Simulation summary

According to PBE0-D3(BJ)//ωB97X-D3(BJ), gaseous SnCl3(NHtBu) (name: (tert-butylamido)trichlorotin) (remark: not checked against measurements) has a first vertical ionization energy of 9.17 eV, an EA_v of 0.61 eV, an EA (adiabatic) of 1.95 eV and a negative-ion vertical detachment energy of 3.28 eV.
At the B2GP-PLYP-D3(BJ)//ωB97X-D3(BJ) level, gaseous In(CH2Ph)Cl2 (name: (benzyl)dichloroindium) (remark: not checked against measurements) shows a first vertical ionization energy of 8.77 eV, an AIE of 8.33 eV, an EA_v of 0.46 eV, an EA (adiabatic) of 1.84 eV and a negative-ion vertical detachment energy of 2.78 eV.